We ran ωB97X-D3(BJ) on gaseous SnHCl2 (name: dichlorohydridotin) and found that its Hirshfeld atomic charge of Sn is 0.45 e, its Hirshfeld atomic charge of H is -0.05 e, its Hirshfeld charge q(Cl) per atom is -0.20 e, its Hirshfeld spin population ρ_spin(Sn) is 0.65, its Hirshfeld spin population ρ_spin(H) is 0.14 and its Hirshfeld atomic spin population of each Cl is 0.10.
When gaseous SnMe3(OSiH3)⁺ (doublet, cation of: trimethyl(siloxo)tin) is calculated with ωB97X-D3(BJ), the Hirshfeld atomic charge of Sn is 0.76 e, the lowest sum of Hirshfeld atomic charges over one CH3 ligand is 0.06 e, the most positive methyl ligand charge (Hirshfeld) is 0.28 e, the Hirshfeld charge on the siloxo ligand is -0.17 e, the Hirshfeld spin population ρ_spin(Sn) is 0.14 and the lowest integrated Hirshfeld spin density on a single CH3 ligand is 0.04.
We ran ωB97X-D3(BJ) on gaseous SnI4 (name: tin tetraiodide) and found that its Hirshfeld atomic charge of Sn is 0.29 e and its Hirshfeld charge q(I) per atom is -0.07 e.
When gaseous SnH2Et2⁻ (doublet, anion of: diethyldihydridotin) is calculated with ωB97X-D3(BJ) (remark: the ion is at best metastable), the Hirshfeld atomic charge of Sn is 0.02 e, the Hirshfeld atomic charge of each terminal H bound to the Sn centre is -0.20 e, the stockholder (Hirshfeld) charge on each ethyl ligand is -0.31 e, the Hirshfeld spin population ρ_spin(Sn) is 0.53, the Hirshfeld spin population on each terminal H atom bonded to the central Sn is 0.21 and the Hirshfeld spin population on each ethyl ligand is 0.03.
When gaseous Sn(SH)4⁺ (doublet, cation of: tetrakis(sulfanyl)tin) is calculated with ωB97X-D3(BJ), the Hirshfeld atomic charge of Sn is 0.51 e, the least positive Hirshfeld charge on one sulfanyl ligand is 0.06 e, the most positive Hirshfeld charge on one sulfanyl ligand is 0.19 e, the Hirshfeld spin population ρ_spin(Sn) is 0.01, the lowest Hirshfeld spin population on one sulfanyl ligand is 0.00 and the highest Hirshfeld spin population on one sulfanyl ligand is 0.50.
When gaseous SnCl2(OtBu)⁻ (singlet, anion of: (tert-butoxo)dichlorotin) is calculated with ωB97X-D3(BJ), the Hirshfeld atomic charge of Sn is 0.23 e, the Hirshfeld charge q(Cl) per atom is -0.39 e and the Hirshfeld (stockholder) charge of the t-butoxy moiety is -0.46 e.
We ran ωB97X-D3(BJ) on gaseous Sn(NEtMe)4 (name: tetrakis(ethylmethylamido)tin) and found that its Hirshfeld atomic charge of Sn is 0.64 e, its least positive Hirshfeld charge on one ethylmethylamido ligand is -0.17 e and its most positive Hirshfeld charge on one ethylmethylamido ligand is -0.15 e.
When gaseous SnMe3(GeH3)⁺ (doublet, cation of: (germyl)trimethyltin) is calculated with ωB97X-D3(BJ), the Hirshfeld atomic charge of Sn is 0.60 e, the Hirshfeld fragment charge per coordinated methyl group is 0.01 e, the Hirshfeld charge on the germyl ligand is 0.38 e, the Hirshfeld spin population ρ_spin(Sn) is 0.27, the spin population (Hirshfeld) of each Me ligand is 0.05 and the Hirshfeld spin population on the germyl ligand is 0.58.
We ran ωB97X-D3(BJ) on gaseous Sn(allyl)2⁺ (doublet, rearranged, cation of: bis(allyl)tin) and found that its Hirshfeld atomic charge of Sn is 0.51 e and its Hirshfeld spin population ρ_spin(Sn) is 0.16.
We ran ωB97X-D3(BJ) on gaseous SnMe4⁺ (doublet, cation of: tetramethyltin) and found that its Hirshfeld atomic charge of Sn is 0.68 e, its lowest sum of Hirshfeld atomic charges over one CH3 ligand is 0.01 e, its most positive methyl ligand charge (Hirshfeld) is 0.28 e, its Hirshfeld spin population ρ_spin(Sn) is 0.16, its lowest integrated Hirshfeld spin density on a single CH3 ligand is 0.03 and its max Hirshfeld ρ_spin on one CH₃ ligand is 0.75.
We ran ωB97X-D3(BJ) on gaseous SnO(OH)2⁺ (doublet, cation of: dihydroxooxotin) and found that its Hirshfeld atomic charge of Sn is 1.16 e, its q_Hirshfeld(terminal O on central Sn) is -0.09 e, its net charge of each hydroxo group from Hirshfeld population analysis is -0.04 e, its Hirshfeld spin population ρ_spin(Sn) is 0.03, its Hirshfeld atomic spin population of the lone oxygen atom on the central tin is 0.97 and its sum of the O and H Hirshfeld spin populations in each hydroxo ligand is 0.00.
When gaseous SnF(dmamp)⁺ (doublet, cation of: (1-dimethylamino-2-methyl-2-propoxo)fluorotin) is calculated with ωB97X-D3(BJ), the Hirshfeld atomic charge of Sn is 0.78 e, the Hirshfeld atomic charge of F is -0.25 e, the Hirshfeld charge on the 1-dimethylamino-2-methyl-2-propoxo ligand is 0.47 e, the Hirshfeld spin population ρ_spin(Sn) is 0.57, the Hirshfeld spin population ρ_spin(F) is 0.10 and the Hirshfeld spin population on the 1-dimethylamino-2-methyl-2-propoxo ligand is 0.33.
When gaseous Sn(SH)2⁻ (doublet, anion of: bis(sulfanyl)tin) is calculated with ωB97X-D3(BJ), the Hirshfeld atomic charge of Sn is -0.23 e, the sum of Hirshfeld atomic charges within each sulfanyl group is -0.39 e, the Hirshfeld spin population ρ_spin(Sn) is 0.86 and the Hirshfeld spin population on each sulfanyl ligand is 0.07.
When gaseous SnHBr2⁻ (singlet, anion of: dibromohydridotin) is calculated with ωB97X-D3(BJ), the Hirshfeld atomic charge of Sn is 0.00 e, the Hirshfeld atomic charge of H is -0.17 e and the Hirshfeld charge q(Br) per atom is -0.41 e.
We ran ωB97X-D3(BJ) on gaseous SnMe3(Me-amd)⁺ (doublet, cation of: (N,N'-dimethylacetamidinato)trimethyltin) and found that its Hirshfeld atomic charge of Sn is 0.61 e, its lowest sum of Hirshfeld atomic charges over one CH3 ligand is -0.06 e, its most positive methyl ligand charge (Hirshfeld) is -0.05 e, its Hirshfeld charge on the N,N'-dimethylacetamidinato ligand is 0.55 e, its Hirshfeld spin population ρ_spin(Sn) is 0.01 and its spin population (Hirshfeld) of each Me ligand is 0.
When gaseous SnCl3(OtBu)⁻ (doublet, anion of: (tert-butoxo)trichlorotin) is calculated with ωB97X-D3(BJ), the Hirshfeld atomic charge of Sn is 0.42 e, the minimum Hirshfeld charge on a single Cl atom is -0.36 e, the most positive stockholder (Hirshfeld) charge of any Cl atom is -0.31 e, the Hirshfeld (stockholder) charge of the t-butoxy moiety is -0.39 e, the Hirshfeld spin population ρ_spin(Sn) is 0.44 and the lowest spin population on an individual chlorine atom from Hirshfeld analysis is 0.09.
We ran ωB97X-D3(BJ) on gaseous SnMe2F⁻ (singlet, anion of: fluorodimethyltin) and found that its Hirshfeld atomic charge of Sn is 0.03 e, its Hirshfeld fragment charge per coordinated methyl group is -0.30 e and its Hirshfeld atomic charge of F is -0.41 e.
We ran ωB97X-D3(BJ) on gaseous SnMe3(OMe) (name: methoxotrimethyltin) and found that its Hirshfeld atomic charge of Sn is 0.59 e, its Hirshfeld fragment charge per coordinated methyl group is -0.11 e and its Hirshfeld charge of the OMe group is -0.28 e.
When gaseous SnH3F⁺ (doublet, rearranged, cation of: fluorotrihydridotin) is calculated with ωB97X-D3(BJ), the Hirshfeld atomic charge of Sn is 0.76 e, the minimum Hirshfeld charge on a single H atom is 0.00 e, the most positive stockholder (Hirshfeld) charge of any H atom is 0.31 e, the Hirshfeld atomic charge of F is -0.06 e, the Hirshfeld spin population ρ_spin(Sn) is 0.75 and the lowest spin population on an individual hydrogen atom from Hirshfeld analysis is 0.00.
We ran ωB97X-D3(BJ) on gaseous SnF(NH2)2⁺ (singlet, cation of: diamidofluorotin) and found that its Hirshfeld atomic charge of Sn is 1.07 e, its Hirshfeld atomic charge of F is -0.22 e and its Hirshfeld charge per amido ligand is 0.07 e.
We ran ωB97X-D3(BJ) on gaseous SnH2F2 (name: difluorodihydridotin) and found that its Hirshfeld atomic charge of Sn is 0.70 e, its Hirshfeld charge q(H) per atom is -0.05 e and its Hirshfeld charge q(F) per atom is -0.30 e.
When gaseous Sn(tBu)(NMe2)2⁻ (singlet, anion of: (tert-butyl)bis(dimethylamido)tin) is calculated with ωB97X-D3(BJ), the Hirshfeld atomic charge of Sn is 0.15 e, the Hirshfeld partial charge of the t-Bu group is -0.36 e and the q_Hirshfeld per NMe2 ligand is -0.39 e.
When gaseous SnCl(OH)⁻ (doublet, anion of: chloro(hydroxo)tin) is calculated with ωB97X-D3(BJ), the Hirshfeld atomic charge of Sn is -0.17 e, the Hirshfeld atomic charge of Cl is -0.45 e, the hydroxo ligand Hirshfeld charge q(OH) is -0.37 e, the Hirshfeld spin population ρ_spin(Sn) is 0.89, the Hirshfeld spin population ρ_spin(Cl) is 0.05 and the Hirshfeld spin population of the OH ligand is 0.07.
We ran ωB97X-D3(BJ) on gaseous SnMe3(OPh)⁻ (doublet, anion of: trimethyl(phenoxo)tin) and found that its Hirshfeld atomic charge of Sn is 0.34 e, its lowest sum of Hirshfeld atomic charges over one CH3 ligand is -0.27 e, its most positive methyl ligand charge (Hirshfeld) is -0.23 e, its Hirshfeld charge on the phenoxo ligand is -0.62 e, its Hirshfeld spin population ρ_spin(Sn) is 0.57 and its lowest integrated Hirshfeld spin density on a single CH3 ligand is 0.03.
When gaseous SnH2F2⁻ (doublet, anion of: difluorodihydridotin) is calculated with ωB97X-D3(BJ), the Hirshfeld atomic charge of Sn is 0.17 e, the Hirshfeld charge q(H) per atom is -0.14 e, the Hirshfeld charge q(F) per atom is -0.44 e, the Hirshfeld spin population ρ_spin(Sn) is 0.70, the Hirshfeld atomic spin population of each H is 0.05 and the Hirshfeld atomic spin population of each F is 0.10.
When gaseous SnPhCl3 (name: trichloro(phenyl)tin) is calculated with ωB97X-D3(BJ), the Hirshfeld atomic charge of Sn is 0.55 e, the Hirshfeld charge on the phenyl ligand is 0.00 e and the Hirshfeld charge q(Cl) per atom is -0.18 e.
We ran ωB97X-D3(BJ) on gaseous Sn(CH2Ph)Cl3⁺ (doublet, cation of: (benzyl)trichlorotin) and found that its Hirshfeld atomic charge of Sn is 0.60 e, its Hirshfeld charge on the benzyl ligand is 0.71 e, its minimum Hirshfeld charge on a single Cl atom is -0.11 e, its most positive stockholder (Hirshfeld) charge of any Cl atom is -0.09 e, its Hirshfeld spin population ρ_spin(Sn) is 0.08 and its Hirshfeld spin population on the benzyl ligand is 0.86.
When gaseous SnMe(OH)2⁻ (singlet, anion of: dihydroxo(methyl)tin) is calculated with ωB97X-D3(BJ), the Hirshfeld atomic charge of Sn is 0.07 e, the charge on the methyl ligand from Hirshfeld population analysis is -0.31 e and the net charge of each hydroxo group from Hirshfeld population analysis is -0.38 e.
We ran ωB97X-D3(BJ) on gaseous SnOBr2⁻ (doublet, anion of: dibromooxotin) and found that its Hirshfeld atomic charge of Sn is 0.23 e, its Hirshfeld atomic charge of O is -0.52 e, its Hirshfeld charge q(Br) per atom is -0.35 e, its Hirshfeld spin population ρ_spin(Sn) is 0.34, its Hirshfeld spin population ρ_spin(O) is 0.46 and its Hirshfeld atomic spin population of each Br is 0.10.
We ran ωB97X-D3(BJ) on gaseous Sn(OMe)3 (name: trimethoxotin) and found that its Hirshfeld atomic charge of Sn is 0.62 e, its Hirshfeld charge summed over the atoms of a single methoxo ligand is -0.21 e, its Hirshfeld spin population ρ_spin(Sn) is 0.56 and its Hirshfeld spin on each OCH3 ligand is 0.15.
We ran ωB97X-D3(BJ) on gaseous SnF2(OH)2 (name: difluorodihydroxotin) and found that its Hirshfeld atomic charge of Sn is 0.89 e, its Hirshfeld charge q(F) per atom is -0.28 e and its net charge of each hydroxo group from Hirshfeld population analysis is -0.16 e.